Computed values

AM05 run on Al4TaTi in Cmcm, #63, neutral interstitial N, 36-atom host supercell finished: density of states N(E) averaged over approximately EF ± 0.4 eV = 0.466 states/eV per atom
r2SCAN+SOC run on Sc5Sb4Se in Immm, neutral Sb interstitial, 30-atom cell finished: density of states N(E) averaged over approximately EF ± 0.4 eV = 0.275 states/eV per atom
r2SCAN+SOC run on Sc6IrTe2 in P31m, Cl substituting for Te, 1 in 12 finished: density of states N(E) averaged over approximately EF ± 0.4 eV = 0.865 states/eV per atom
DFT-HSE06 run on SnGe8C in Cm finished: density of states N(E) averaged over approximately EF ± 0.4 eV = 0.052 states/eV per atom
DFT-PBEsol run on Cu2Ir8Sr3BaSb6 in Fmm2, #42 finished: density of states N(E) averaged over approximately EF ± 0.4 eV = 0.521 states/eV per atom, ΔH_mix relative to Sr2Ir4CuSb3 (P-4m2) and Ba2Ir4CuSb3 (P-4m2) = 0.541 meV atom⁻¹
DFT-HSE06 run on Cu5PtSc6 in Cmmm, #65, neutral interstitial H, 36-atom host supercell finished: density of states N(E) averaged over approximately EF ± 0.4 eV = 0.495 states/eV per atom
DFT-r2SCAN run on Zn3Cu2Rh2 in R-3m, #166, Ru on the Rh site, 25% Ru substitution finished: density of states N(E) averaged over approximately EF ± 0.4 eV = 0.576 states/eV per atom
DFT (LDA) run on GaYGe in P3m1, #156 finished: density of states N(E) averaged over approximately EF ± 0.4 eV = 0.207 states/eV per atom
MS-B86bl run on Nb2Ni3Si in R-3m, neutral Si-on-Ni antisite, 24-atom cell finished: density of states N(E) averaged over approximately EF ± 0.4 eV = 1.025 states/eV per atom
DFT-r2SCAN run on β-tungsten, Si on a lattice site (12-fold site), substituted fraction x = 1/32 finished: density of states N(E) averaged over approximately EF ± 0.4 eV = 0.449 states/eV per atom
rev-vdW-DF2 run on Nb3B2 in P4/mbm, Br substituting for B, 1 in 12 finished: density of states N(E) averaged over approximately EF ± 0.4 eV = 0.338 states/eV per atom
DFT-HSE06 run on Zn5Y2Si in P21/m, #11 finished: density of states N(E) averaged over approximately EF ± 0.4 eV = 0.293 states/eV per atom
DFT-r2SCAN run on NpH3 in P-3m1, Y substituting for Np, 1 in 12 finished: density of states N(E) averaged over approximately EF ± 0.4 eV = 0.364 states/eV per atom, spin polarization around the Fermi energy = 5.94 %, total magnetic moment per cell = 3.944 μB, maximum spin magnetic moment on a single atom = 3.583 μB
DFT (LDA) run on GaFeMo in P-62m, #189, Ti on the Mo site, substituted fraction x = 1/9 (remark: doubtful: the average over energy may be far from the value at the Fermi level itself, and can even change the other way) finished: density of states N(E) averaged over approximately EF ± 0.4 eV = 0.541 states/eV per atom
DFT-HSE06 run on B2 CuPd in Pm-3m, #221, Hf on the Pd site, substituted fraction x = 1/16 (remark: doubtful: the average over energy may be far from the value at the Fermi level itself, and can even change the other way) finished: density of states N(E) averaged over approximately EF ± 0.4 eV = 0.204 states/eV per atom
r2SCAN+SOC run on AgAu3Sr2 in Cm, #8 finished: density of states N(E) averaged over approximately EF ± 0.4 eV = 0.323 states/eV per atom